DFT results

- KNaCdS₂ [P2/c, No. 13]: LMBJ computed band gap 4.19 eV